gaseous Zn(OiPr)2, name: diisopropoxozinc | ωB97X-D3(BJ) | distance from central Zn to ligand O: 1.773 angstrom | O–Zn–O angle: 175 degrees